Computed values

Within DFT (PBEsol), Mg4Cd2TeSe5 (P1) (under uniaxial strain of -2% in the [001] direction) is found to have a maximum first-shell Mg–neighbour separation r_max of 2.755 Å and a mean transverse normal strain of 0.716 %.
Within PET-OMat-S (machine-learned potential), the La-Li-Bi compound LaLiBi2 (P4/nmm) (remark: without LO-TO splitting) is found to have an ω_max(Γ) of 333 cm-1.